Simulation summary

Crystal  Space group  System  Functional  Remark  Result
RbZn4P3  R-3m, no. 166  -  PBEsol  doubtful: the gap is so narrow that the bands may be inverted  directionally averaged hole effective mass (harmonic mean) 0.209 m0
Lu2Si2O7  C2/m  +2.25% shear strain between [001] and [010]  r2SCAN  -  directionally averaged hole effective mass (harmonic mean) 2.708 m0; E_strain 1.566 meV per atom; shear stress σs 1.779 GPa
In2HfCl6  P-3m1, no. 164  -  r²SCAN+rVV10  -  directionally averaged hole effective mass (harmonic mean) 0.874 m0
KLiCrO4  I-4, no. 82  -  r²SCAN+rVV10  doubtful  directionally averaged hole effective mass (harmonic mean) 5.656 m0
HfMo2O8  P-3m1  -  rVV10  doubtful: it relaxed to a cell whose proportions differ from the given one's by over 8%  directionally averaged hole effective mass (harmonic mean) 2.905 m0; single-crystal elastic constant C11 65.30 GPa; single-crystal elastic constant C12 123.8 GPa; single-crystal elastic constant C13 23.91 GPa; single-crystal elastic constant C33 13.13 GPa
C12H12Cl4N2Ni  P-1  on the lattice of C12H12Cl4N2Pd  r²SCAN+D3(BJ)  doubtful  directionally averaged hole effective mass (harmonic mean) 4.048 m0
C10H24P2O4  C2/m, no. 12  +2% uniaxial strain along [001]  rVV10  doubtful  directionally averaged hole effective mass (harmonic mean) 3.208 m0
HfZrPt2AlBi  I-4, no. 82  -1% uniaxial strain along [001]  PBEsol  -  directionally averaged hole effective mass (harmonic mean) 0.851 m0; E_strain 0.962 meV per atom; σ (uniaxial, tension positive) -1.462 GPa
PbBeZn2Te4  P3m1, no. 156  -  r2SCAN  -  directionally averaged hole effective mass (harmonic mean) 0.351 m0; 50th-percentile optical transition energy 4.284 eV
C18H12N4  P-1, no. 2  +3% biaxial strain in the (001) plane  r²SCAN+rVV10  doubtful  directionally averaged hole effective mass (harmonic mean) 1.180 m0
AgHgSI  Pmma, no. 51  +1.6% biaxial strain in the (001) plane  WC  doubtful  directionally averaged hole effective mass (harmonic mean) 1.256 m0
C4H5N3O5  P-1, no. 2  at 1 GPa  r²SCAN+D3(BJ)  doubtful  directionally averaged hole effective mass (harmonic mean) 3.108 m0
CuAgSb2O4  Pmn21, no. 31  -  r2SCAN  doubtful: the gap is so narrow that the bands may be inverted  directionally averaged hole effective mass (harmonic mean) 3.451 m0
K2Sb2TeSe3  P1, no. 1  -  r2SCAN  -  directionally averaged hole effective mass (harmonic mean) 1.470 m0
Zn6S5Te  C2  -  LDA  -  directionally averaged hole effective mass (harmonic mean) 0.311 m0
Ag2HgSiS3Se  Cm, no. 8  -  PBEsol  -  directionally averaged hole effective mass (harmonic mean) 0.916 m0; G_VRH 16.67 GPa; modulus of elasticity (Hill average) 45.64 GPa; ν_VRH 0.369; aggregate compressional wave velocity VP 3.741 km s⁻¹